compound	system	theory	remark	result
amorphous In-Ga-Zn oxide (In:Ga:Zn = 2:1:3)	In atom (bonded to 6 O at 2.08 to 2.59 Å), defect-free, quenched sample 6	r2SCAN with semicore states	such values missed their lab check, which had only other elements; a learned potential made the glass; the sign means little, as η is near 1	¹¹⁵In quadrupole coupling C_Q (eQV_zz/h) 176 MHz
indium zinc oxide (amorphous, 5 In per 1 Zn)	In atom (bonded to 5 O; 3.33 Å from the defect) at interstitial H (charge +1; as a hydroxyl; nearest metals In at 2.5 Å, In at 2.6 Å, In at 2.7 Å, In at 2.8 Å and Zn at 2.9 Å)	HSE06 on r2SCAN geometries	such values missed their lab check, which had only other elements; a learned potential made the glass	¹¹⁵In quadrupole coupling C_Q (eQV_zz/h) 126 MHz
indium zinc oxide (amorphous, 2 In per 1 Zn)	In atom (bonded to 6 O at 2.09 to 2.36 Å), pristine, quenched model 5	r2SCAN with semicore states	such values missed their lab check, which had only other elements; a learned potential made the glass	¹¹⁵In quadrupole coupling C_Q (eQV_zz/h) 211 MHz
a-In–Ga–Zn–O with cation ratio In:Ga:Zn = 3:1:2	In atom (bonded to 6 O; to 5 O without the defect; 2.93 Å from the defect) at an O vacancy (charge +2; the missing O was bonded to 2 In, 1 Ga and 1 Zn; nearest metals In at 1.9 Å, Ga at 2.0 Å, In at 2.6 Å, In at 2.9 Å and Zn at 3.2 Å)	r2SCAN meta-GGA	such values missed their lab check, which had only other elements; a learned potential made the glass; includes a lasting rearrangement of the glass	¹¹⁵In quadrupole coupling C_Q (eQV_zz/h) 205 MHz; electric-field-gradient (EFG) asymmetry η 0.43
indium zinc oxide (amorphous, 1 In per 1 Zn)	In atom (bonded to 6 O; 3.51 Å from the defect) at interstitial H (charge -1; as H on metal; nearest metals In at 1.8 Å, In at 2.7 Å, Zn at 2.9 Å, In at 2.9 Å and Zn at 3.5 Å)	LAK on r2SCAN geometries	such values missed their lab check, which had only other elements; a learned potential made the glass; the structure isn't a minimum in HSE06; usually not the lowest form at this charge	¹¹⁵In quadrupole coupling C_Q (eQV_zz/h) 91 MHz
amorphous In-Ga-Zn oxide (In:Ga:Zn = 4:1:1)	In atom (neighbours O at 2.10, 2.14, 2.32, 2.33 and 2.44 Å; H at 1.85 Å; nearest metal In at 3.15 Å; 1.85 Å from the defect) at an O vacancy holding one H (charge +1; as H on metal; the missing O was bonded to 3 In; nearest metals In at 2.1 Å, In at 2.3 Å, In at 2.5 Å, In at 3.1 Å and In at 3.2 Å)	HSE06 on r2SCAN geometries	such values missed their lab check, which had only other elements; a learned potential made the glass; the sign means little, as η is near 1	¹¹⁵In quadrupole coupling C_Q (eQV_zz/h) -271 MHz; electric-field-gradient (EFG) asymmetry η 0.95
a-In–Ga–Zn–O with cation ratio In:Ga:Zn = 3:2:1	In atom (bonded to 6 O at 2.08 to 2.35 Å), pristine, quenched model 3	r2SCAN with semicore states	such values missed their lab check, which had only other elements; a learned potential made the glass	¹¹⁵In quadrupole coupling C_Q (eQV_zz/h) -251 MHz
amorphous In2O3	In atom (bonded to 4 O; to 5 O without the defect; 3.61 Å from the defect) at an O vacancy holding one H (charge -1; as H on metal; the missing O was bonded to 3 In; nearest metals In at 1.7 Å, In at 1.9 Å, In at 2.2 Å, In at 3.3 Å and In at 3.7 Å)	HSE06 on r2SCAN geometries	such values missed their lab check, which had only other elements; a learned potential made the glass; the structure isn't a minimum in HSE06; it may ionize in a larger cell; metals trap two of the electrons, and in HSE06 such forms are almost never as stable as charge +1	¹¹⁵In quadrupole coupling C_Q (eQV_zz/h) -346 MHz
amorphous In-Ga oxide (In:Ga = 2:1)	In atom (neighbours O at 2.08, 2.12, 2.17, 2.20, 2.21 and 2.62 Å; nearest metal Ga at 3.13 Å; 2.52 Å from the defect) at an O vacancy (charge +2; the missing O was bonded to 3 In and 1 Ga; nearest metals In at 2.4 Å, Ga at 2.5 Å, In at 2.5 Å, In at 2.6 Å and Ga at 3.3 Å)	LAK on r2SCAN geometries	such values missed their lab check, which had only other elements; a learned potential made the glass; includes a lasting rearrangement of the glass	¹¹⁵In quadrupole coupling C_Q (eQV_zz/h) 282 MHz; electric-field-gradient (EFG) asymmetry η 0.35
a-In–Ga–Zn–O with cation ratio In:Ga:Zn = 1:3:6	In atom (neighbours O at 2.10, 2.20, 2.25 and 2.27 Å; H at 1.78 Å; nearest metal Zn at 2.95 Å; 1.78 Å from the defect) at an O vacancy holding one H (charge -1; as H on metal; the missing O was bonded to 1 In, 1 Ga and 2 Zn; nearest metals Zn at 1.5 Å, Ga at 1.7 Å, Zn at 2.0 Å, In at 2.6 Å and Ga at 3.5 Å)	LAK on r2SCAN geometries	such values missed their lab check, which had only other elements; a learned potential made the glass; metals trap two of the electrons, and in HSE06 such forms are almost never as stable as charge +1	¹¹⁵In quadrupole coupling C_Q (eQV_zz/h) -348 MHz; electric-field-gradient (EFG) asymmetry η 0.45
a-In–Ga–Zn–O with cation ratio In:Ga:Zn = 5:1:3	In atom (bonded to 6 O; to 5 O without the defect; 3.60 Å from the defect) at interstitial H (charge -1; as H on metal; nearest metals Zn at 1.7 Å, Zn at 1.9 Å, In at 2.3 Å, Ga at 2.4 Å and Zn at 3.1 Å)	LAK on r2SCAN geometries	such values missed their lab check, which had only other elements; a learned potential made the glass; usually not the lowest form at this charge	¹¹⁵In quadrupole coupling C_Q (eQV_zz/h) 144 MHz
amorphous In-Ga-Zn oxide (In:Ga:Zn = 5:1:6)	In atom (bonded to 6 O at 2.08 to 2.38 Å), defect-free, quenched sample 5	r2SCAN with semicore states	such values missed their lab check, which had only other elements; a learned potential made the glass	¹¹⁵In quadrupole coupling C_Q (eQV_zz/h) 178 MHz
a-In–Ga–Zn–O with cation ratio In:Ga:Zn = 10:1:1	In atom (with a share of the trapped electrons; neighbours O at 2.11, 2.12 and 2.14 Å; H at 2.25 Å; nearest metal In at 2.87 Å; 1.47 Å from the defect) at an O vacancy with one H 2.3 Å away (charge -1; as H on metal; the missing O was bonded to 3 In; the metals nearest to the vacant site are In at 1.5 Å, In at 1.9 Å, In at 2.3 Å, In at 3.1 Å and In at 3.5 Å)	HSE06 on r2SCAN geometries	such values missed their lab check, which had only other elements; a learned potential made the glass; it may ionize in a larger cell; metals trap two of the electrons, and in HSE06 such forms are almost never as stable as charge +1	¹¹⁵In quadrupole coupling C_Q (eQV_zz/h) -174 MHz; electric-field-gradient (EFG) asymmetry η 0.44
a-In–Ga–Zn–O with cation ratio In:Ga:Zn = 3:1:1	In atom (bonded to 5 O at 2.07 to 2.18 Å), pristine, quenched model 6	r2SCAN with semicore states	such values missed their lab check, which had only other elements; a learned potential made the glass	¹¹⁵In quadrupole coupling C_Q (eQV_zz/h) 134 MHz
a-In–Ga–Zn–O with cation ratio In:Ga:Zn = 2:3:1	In atom (bonded to 6 O; 3.13 Å from the defect) at interstitial H (charge -1; as a hydroxyl; nearest metals Ga at 2.3 Å, In at 2.7 Å, In at 2.8 Å, In at 3.1 Å and Ga at 3.2 Å)	HSE06 on r2SCAN geometries	such values missed their lab check, which had only other elements; a learned potential made the glass; it may ionize in a larger cell; metals trap two of the electrons, and in HSE06 such forms are almost never as stable as charge +1	¹¹⁵In quadrupole coupling C_Q (eQV_zz/h) 194 MHz
indium gallium oxide (amorphous, 3 In per 1 Ga)	In atom (bonded to 5 O; 3.76 Å from the defect) at interstitial H (charge -1; as H on metal; nearest metals In at 1.7 Å, In at 2.0 Å, In at 3.0 Å, In at 3.3 Å and In at 3.4 Å)	r2SCAN meta-GGA	such values missed their lab check, which had only other elements; a learned potential made the glass; usually not the lowest form at this charge	¹¹⁵In quadrupole coupling C_Q (eQV_zz/h) 202 MHz; electric-field-gradient (EFG) asymmetry η 0.60
indium gallium oxide (amorphous, 1 In per 1 Ga)	In atom (with a share of the trapped electrons; neighbours O at 2.09, 2.17, 2.18 and 2.25 Å; nearest metal In at 3.02 Å; 2.69 Å from the defect) at interstitial H (charge -1; as a hydroxyl; nearest metals Ga at 2.3 Å, In at 2.6 Å, In at 2.7 Å, Ga at 2.7 Å and Ga at 2.7 Å)	LAK on r2SCAN geometries	such values missed their lab check, which had only other elements; a learned potential made the glass; metals trap two of the electrons, and in HSE06 such forms are almost never as stable as charge +1; includes a lasting rearrangement of the glass	¹¹⁵In quadrupole coupling C_Q (eQV_zz/h) -187 MHz; electric-field-gradient (EFG) asymmetry η 0.17
a-In–Ga–Zn–O with cation ratio In:Ga:Zn = 2:1:1	In atom (with a share of the trapped electrons; neighbours O at 2.14, 2.17, 2.21 and 2.39 Å; H at 2.30 Å; nearest metal Zn at 2.88 Å; 1.89 Å from the defect) at an O vacancy with one H 2.6 Å away (charge -1; as H on metal; the missing O was bonded to 2 In and 2 Zn; the metals nearest to the vacant site are Zn at 1.6 Å, In at 1.9 Å, In at 2.1 Å, Zn at 2.5 Å and Zn at 3.5 Å)	r2SCAN meta-GGA	such values missed their lab check, which had only other elements; a learned potential made the glass; metals trap two of the electrons, and in HSE06 such forms are almost never as stable as charge +1	¹¹⁵In quadrupole coupling C_Q (eQV_zz/h) 234 MHz; electric-field-gradient (EFG) asymmetry η 0.51
indium zinc oxide (amorphous, 1 In per 3 Zn)	In atom (bonded to 4 O; to 5 O without the defect; 2.14 Å from the defect) at an O vacancy (charge 0; the missing O was bonded to 1 In and 3 Zn; nearest metals Zn at 1.5 Å, Zn at 1.5 Å, In at 2.1 Å, Zn at 2.5 Å and Zn at 3.0 Å)	HSE06 on r2SCAN geometries	such values missed their lab check, which had only other elements; a learned potential made the glass; it may ionize in a larger cell; the sign means little, as η is near 1	¹¹⁵In quadrupole coupling C_Q (eQV_zz/h) -175 MHz
a-In–Ga–Zn–O with cation ratio In:Ga:Zn = 1:2:1	In atom (bonded to 5 O; to 6 O without the defect; 2.41 Å from the defect) at an O vacancy (charge 0; the missing O was bonded to 2 In and 1 Ga; nearest metals Zn at 1.5 Å, Ga at 1.8 Å, In at 2.2 Å, In at 2.4 Å and In at 3.7 Å)	LAK on r2SCAN geometries	such values missed their lab check, which had only other elements; a learned potential made the glass	¹¹⁵In quadrupole coupling C_Q (eQV_zz/h) -54 MHz
amorphous In-Ga oxide (In:Ga = 1:2)	In atom (bonded to 5 O at 2.01 to 2.56 Å), defect-free, quenched sample 5	LAK on r2SCAN geometries	such values missed their lab check, which had only other elements; a learned potential made the glass	¹¹⁵In quadrupole coupling C_Q (eQV_zz/h) 385 MHz
a-In–Ga–Zn–O with cation ratio In:Ga:Zn = 1:4:1	In atom (bonded to 6 O at 2.12 to 2.34 Å), pristine, quenched model 3	r2SCAN with semicore states	such values missed their lab check, which had only other elements; a learned potential made the glass	¹¹⁵In quadrupole coupling C_Q (eQV_zz/h) 202 MHz
amorphous In-Zn oxide (In:Zn = 1:2)	In atom (bonded to 7 O; to 6 O without the defect; 2.68 Å from the defect) at interstitial H (charge -1; as a hydroxyl; nearest metals Zn at 2.2 Å, Zn at 2.4 Å, Zn at 2.5 Å, In at 2.7 Å and In at 2.7 Å)	r2SCAN meta-GGA	such values missed their lab check, which had only other elements; a learned potential made the glass; metals trap two of the electrons, and in HSE06 such forms are almost never as stable as charge +1; includes a lasting rearrangement of the glass	¹¹⁵In quadrupole coupling C_Q (eQV_zz/h) -144 MHz; electric-field-gradient (EFG) asymmetry η 0.44